crystal; symmetry; case; theory; remark; result
Cs4SnTe4; P-43m; -; DFT (PBEsol); -; volume 48.9 Å³/atom
GeSb2Se2Te2; No. 160; 2D sheet, 2-layer-thick film; rev-vdW-DF2; doubtful: the gap is so narrow that the bands may be crossed or inverted; calculated smallest direct gap 0.141 eV
Ge5Si7; No. 156; P at the Si position (site 6 of 7), substitution level 1/21; DFT (PBE); doubtful; "net spin moment of the cell 0.312 μB; largest spin moment on one atom 0.009 μB"
Al2GaB2N5; No. 160; C at the N position (site 3 of 5), 6.67% C substitution; DFT (PBE); -; largest spin moment on one atom 0.258 μB
tetragonal SnO; -; -; DFT-LDA; -; density of states within about 0.4 eV of the Fermi level 0.054 states/eV per atom
TaTiC2(110); No. 123; 8.8 Å slab; DFT (r2SCAN); -; surface energy 1.65 J/m2
Mo2Ta2SSe7; No. 156; neutral vacant Mo site (site 2 of 2), supercell of 36 atoms; PBE+D3(BJ); -; density of states within about 0.4 eV of the Fermi level 0.615 states/eV per atom
K2NiF4-type SnBa2O4(001); -; 19.8 Å slab; PW91; -; ionization energy 3.78 eV